Calculations on MoOBr2Cl2 [P1] with r2SCAN+rVV10 yield an energy of mixing from MoOCl4 and MoOBr4 in the I4 structure of -0.452 meV/atom.